First-principles data

CsZn4BiAs2 [P4/mmm] (uniaxially strained by +2% along [001]) was studied in PET-OMat-S (machine-learned potential), where its mean atomic volume equals 27 Å3/atom.
Within GGA-PBEsol, Mg3ZnO2S2 [C2] is found to have an ε(0) of 8.